Relaxed structures from a DFT study of the gas-phase abstraction Ta(N(CH3)2)5 + OH → Ta(CH3NCH2)(N(CH3)2)4 + H2O

They can include metastable forms and fragments. Learned potentials proposed many of the starting structures.

The reactants' complex (10 C, 31 H, 5 N, 1 O and 1 Ta atoms, doublet), relaxed in ωB97X-D3(BJ):
48
pbc="F F F"
Ta -0.084 -0.342 0.298
C 0.169 -3.012 -1.273
H 0.933 -2.412 -1.781
H 0.65 -3.939 -0.902
H -0.584 -3.316 -2.027
N -0.441 -2.274 -0.181
C -1.429 -3.118 0.473
H -0.969 -4.053 0.849
H -1.89 -2.597 1.32
H -2.23 -3.41 -0.234
C 2.367 0.385 2.125
H 3.196 1.037 1.781
H 2.783 -0.273 2.914
H 1.604 1.02 2.595
N 1.801 -0.395 1.047
C 2.754 -1.384 0.574
H 3.71 -0.915 0.266
H 2.991 -2.125 1.362
H 2.361 -1.932 -0.291
C -3.132 0.282 0.45
H -3.018 -0.581 1.116
H -3.929 0.062 -0.287
H -3.485 1.136 1.065
N -1.887 0.588 -0.225
C -2.053 1.736 -1.084
H -2.378 2.636 -0.517
H -1.118 1.98 -1.602
H -2.832 1.551 -1.85
C 0.653 2.895 0.316
H 1.194 2.503 -0.552
H 1.375 3.395 0.991
H -0.067 3.665 -0.017
N -0.006 1.833 1.031
C -0.859 2.322 2.085
H -0.281 2.968 2.772
H -1.67 2.946 1.662
H -1.291 1.478 2.634
C -0.152 -0.183 -2.758
H -1.146 -0.561 -2.485
H 0.331 -0.93 -3.417
H -0.284 0.738 -3.359
N 0.649 0.062 -1.568
C 1.974 0.509 -1.948
H 1.928 1.419 -2.581
H 2.509 -0.261 -2.54
H 2.577 0.736 -1.06
O -0.896 -0.66 2.099
H -0.4 -1.209 2.713
